Crystal; Case; Method; Highest harmonic frequency [cm^-1]
aqueous [Ce(C₃H₂O₄)(OH)(H₂O)₄]⁺ ion; "distorted pentagonal bipyramidal, singlet, ligand bound by 2 carboxyl O; ligand, in any protonation state: malonate"; B3LYP-D4/C-PCM with no outer waters; 3829
aqueous [Pt(C₂H₈N₂)(OH)(H₂O)]⁺ ion; "square planar, singlet, ligand bound by 2 amine N; ligand, in any protonation state: ethylenediamine"; B3LYP-D4/C-PCM with no outer waters; 3799
aqueous [AsO2(H3SiO4)2]⁻; "tetrahedral, singlet, ligand bound by 2 O, protonated at O ×6; ligand, in any protonation state: silicate"; B3LYP-D4/C-PCM with no outer waters; 3810
aqueous [TaO(C6H5O3)(OH)3]⁻; "distorted octahedral, singlet, ligand bound by 1 carbonyl O and 1 phenolic O; ligand, in any protonation state: maltolate"; B3LYP-D4/C-PCM with no outer waters; 3822
[Cd(C₂H₇NO)₂(H₂O)₂]²⁺ dissolved in water; "distorted octahedral, singlet, ligand bound by 2 alcohol OH and 2 amine N, protonated at coordinated alcohol O ×2; ligand, in any protonation state: ethanolamine"; B3LYP-D4/C-PCM with no outer waters; 3830
[Ce(C₆H₄O₂)₂(C₆H₅O₂)(OH)]³⁻(aq); "roughly octahedral, doublet, ligand bound by 5 phenolic O, protonated at phenolic O; ligand, in any protonation state: catecholate"; B3LYP-D4/C-PCM with no outer waters; 3861
Sb(C₆H₄O₇)(H₂O)₂⁻ (aq); "roughly square pyramidal, singlet, ligand bound by 1 alcohol O and 2 carboxyl O; ligand, in any protonation state: citrate"; B3LYP-D4/C-PCM with no outer waters; 3818
[Cu(NO₃)₃]²⁻ dissolved in water; "distorted trigonal planar, singlet, ligand bound by 3 O; ligand, in any protonation state: nitrate"; B3LYP-D4/C-PCM with no outer waters; 1450